DFT results

With DD-PBE0 on HSE06 geometries, we obtain for the B-Al pair (B_C–Al_Si) in zinc blende silicon carbide (3C polytype, charge -1, spin 1/2, about C3v symmetry, nucleus: Si with 4 C at 1.86 to 1.90 Å, 4.89 Å from the atom with the most spin, mean of 3 alike) (remark: the isotropic part lacks core polarization) an isotropic ²⁹Si hyperfine coupling a of -6.40 MHz and an axial ²⁹Si hyperfine coupling b (A∥ = a + 2b) of -1.40 MHz.
With PBEsol on HSE06 geometries, we obtain for the Zn-S pair (Zn_Si–S_Si) in diamond cubic silicon [Fd-3m, cubic] (charge +1, spin 1/2, about Cs symmetry, nucleus: Si with 3 Si at 2.33 to 2.35 Å and 1 Zn at 2.34 Å, 3.97 Å from the atom with the most spin) (remark: probably depends on the cell's size; rough, as it's sensitive to the k-mesh; the isotropic part lacks core polarization) an isotropic ²⁹Si hyperfine coupling a of 5.23 MHz and an axial ²⁹Si hyperfine coupling b (A∥ = a + 2b) of -1.34 MHz.
Calculations on vanadium incorporated on the Hf sublattice in zircon-type hafnium silicate (charge 0, spin 1/2, about D2d symmetry, nucleus: Si with 4 O at 1.63 Å, 3.55 Å from the atom with the most spin, mean of 4 alike) with DFT-HSE06 (remark: the isotropic part lacks core polarization) yield an isotropic ²⁹Si hyperfine coupling a of 1.40 MHz and an axial ²⁹Si hyperfine coupling b (A∥ = a + 2b) of 0.20 MHz.
With DD-PBE0 on HSE06 geometries, we obtain for the K-Ge pair (K_i–Ge_Si) in alpha-quartz silica [P3_221, trigonal] (charge 0, spin 1/2, about C1 symmetry, nucleus: Si with 4 O at 1.60 to 1.65 Å, 3.3 Å from the atom with the most spin) (remark: this charge is never the stable one; the isotropic part lacks core polarization) an isotropic ²⁹Si hyperfine coupling a of -3.64 MHz and an axial ²⁹Si hyperfine coupling b (A∥ = a + 2b) of -0.60 MHz.